First-principles data

Crystal & Space group & Functional & Bulk modulus [GPa] \\
\hline
CHf$_3$N$_2$ & P2$_1$/m, #11 & PET-OMAD-S (machine-learned potential) & 252 \\